Calculated properties

At the r²SCAN+rVV10 level, a single Ti adatom on Cu(110) under 1.5% of biaxial compression (remark: not checked against measurements) shows a minimum activation energy for surface diffusion by hopping of 0.211 eV, a surface migration energy by the hopping mechanism, second easiest direction of 1.456 eV and a barrier for replacement of a surface-layer atom by the adatom (exchange process) of 0.249 eV.